{"compound": "adsorbed GeH₄ on bare Co(0001)", "system": "coverage 1.19 per nm², reacted: split into GeH (on Co) and 3 × H (on Co), 3 Ge-H bonds opened", "method": "r2SCAN+rVV10", "shortest bond from adsorbate Ge to surface Co [angstrom]": 2.28, "shortest bond from adsorbate H to surface Co [angstrom]": 1.67}